Simulation summary

We ran WC on Pt<sub>4</sub>Pb<sub>7</sub>Sb (R3) and found that its density of states within about 0.4 eV of the Fermi energy is 0.499 states/eV per atom.
When TiMo<sub>4</sub>Cr<sub>3</sub>N<sub>8</sub> (P3m1) (at p = 2 GPa) is calculated with LAK, the density of states within about 0.4 eV of the Fermi energy is 0.525 states/eV per atom.